First-principles data

Compound; Space group; System; Theory; Calculated widest gap near the Fermi level [eV]; Calculated gap between filled and empty levels [eV]
Ga3Al3AsSb5; Pm; Sn substituting for Ga (site 1 of 3), 1 in 6; hybrid DFT (HSE06); 0.480; 0.000